Cs3WO8 (I-42m)
functional: r²SCAN
mass per unit volume: 5.136 g/cm3
avg. NN distance rNN: 2.019 Å
lattice parameter a: 7.350 Å
cell parameter along the c axis: 8.504 Å
mean W-site bond distance (CN = 8): 1.980 Å

Ge3 Mo1 Ru4 (I4/mmm)
functional: r²SCAN
mass per unit volume: 10.61 g/cm3
avg. NN distance rNN: 2.616 Å
lattice parameter a: 4.274 Å
cell parameter along the c axis: 12.31 Å
mean Mo-site bond distance (CN = 8): 2.657 Å